DFT results

Compound; Space group; Method; Result; lab value
MoO3 (molybdenum oxide); No. 9; r²SCAN; "volumetric mass density 3.49 g/cm3; energy relative to competing phases 19 meV per atom; atomization energy per atom 5.59 eV atom⁻¹"; "MoO3 (orthorhombic, Pnma): density 4.69 g/cm³; MoO3 (rhombic, Pnma): cohesive energy 5.5367 eV per atom (0 K)"
Hf5Os6Ga2 intermetallic; No. 139; r²SCAN; "volumetric mass density 16.93 g/cm3; energy relative to competing phases -1 meV per atom; atomization energy per atom 7.29 eV atom⁻¹; D(E_F) 0.08 per eV per atom"; -
Rh2WO6 (rhodium tungsten oxide); No. 136; r2SCAN+U; "volumetric mass density 8.30 g/cm3; energy relative to competing phases -3 meV per atom"; -
Zn3AsTe2; No. 164; r2SCAN+rVV10; "volumetric mass density 5.56 g/cm3; energy relative to competing phases 128 meV per atom; atomization energy per atom 2.48 eV atom⁻¹; D(E_F) 0.15 per eV per atom"; -
Cd2Ba2As2S; No. 166; r2SCAN+rVV10; "volumetric mass density 5.62 g/cm3; energy relative to competing phases 2 meV per atom; atomization energy per atom 3.60 eV atom⁻¹"; -
Mg3Os2O8; C2/m; r²SCAN; "volumetric mass density 6.78 g/cm3; energy relative to competing phases 30 meV per atom; atomization energy per atom 5.37 eV atom⁻¹"; -
Ga2AlN3 (gallium aluminum nitride); No. 36; r2SCAN+rVV10; "volumetric mass density 5.25 g/cm3; energy relative to competing phases 4 meV per atom; atomization energy per atom 5.06 eV atom⁻¹"; -
Mo8PdCo7Sr16O48; No. 2; r2SCAN+U; volumetric mass density 5.75 g/cm3; -
MoSi2O6; No. 15; r2SCAN+U; "volumetric mass density 3.73 g/cm3; energy relative to competing phases 85 meV per atom"; -
GaCuSi2O6; No. 15; r²SCAN; "volumetric mass density 3.51 g/cm3; energy relative to competing phases 87 meV per atom; atomization energy per atom 5.64 eV atom⁻¹"; -
MoTe5O18; No. 7; r2SCAN+rVV10; "volumetric mass density 6.19 g/cm3; energy relative to competing phases 5 meV per atom; atomization energy per atom 4.09 eV atom⁻¹"; -
Ta9TlGaTe4; P4/mmm; r²SCAN; "volumetric mass density 11.75 g/cm3; energy relative to competing phases 161 meV per atom; atomization energy per atom 5.84 eV atom⁻¹; D(E_F) 0.67 per eV per atom"; -